At the PBEsol level, monoclinic ordered CdSe0.75Te0.25 [Cm, #8] (biaxial ε∥ = +1.2%, (100) plane) shows a me* of 0.04 m0.